Simulation summary

Q: What does DFT-r2SCAN give for rhombohedral BeZr2BN (R-3m)?
A: The ρ is 6.13 g/cm^3, the energy above the convex hull of competing phases is -13 meV atom⁻¹, the cohesive energy is 6.43 eV atom⁻¹ and the DOS at E_F is 0.12 per eV per atom.

Q: What does DFT-r2SCAN give for tetragonal Ga3Li3Ge (P-4m2)?
A: The ρ is 4.47 g/cm^3, the energy above the convex hull of competing phases is 37 meV atom⁻¹, the cohesive energy is 2.77 eV atom⁻¹ and the DOS at E_F is 0.06 per eV per atom.

Task: estimate the DFT-r2SCAN result for orthorhombic NiReB (Pnma).
Answer: ρ 14.22 g/cm^3, energy above the convex hull of competing phases 36 meV atom⁻¹, cohesive energy 6.38 eV atom⁻¹ and DOS at E_F 0.46 per eV per atom

Q: What does DFT-r2SCAN give for cubic PdHgCs2F6 (Fm-3m)?
A: The ρ is 6.34 g/cm^3, the energy above the convex hull of competing phases is 10 meV atom⁻¹ and the cohesive energy is 3.28 eV atom⁻¹.

Task: estimate the DFT-r2SCAN result for orthorhombic ZnGeN2 (Pna2_1).
Answer: ρ 6.08 g/cm^3, energy above the convex hull of competing phases 13 meV atom⁻¹ and cohesive energy 4.06 eV atom⁻¹

Task: estimate the r2SCAN+rVV10 result for orthorhombic Al2CuNaTe4 (Pmn2_1).
Answer: ρ 4.48 g/cm^3, energy above the convex hull of competing phases 61 meV atom⁻¹ and cohesive energy 3.39 eV atom⁻¹

Task: estimate the DFT-r2SCAN result for cubic Hf4C3N (Pm-3m).
Answer: ρ 12.94 g/cm^3, energy above the convex hull of competing phases 2 meV atom⁻¹, cohesive energy 8.03 eV atom⁻¹ and DOS at E_F 0.16 per eV per atom

Q: What does r2SCAN+U give for rhombohedral BaCoS2O8 (R-3)?
A: The ρ is 4.14 g/cm^3 and the energy above the convex hull of competing phases is 12 meV atom⁻¹.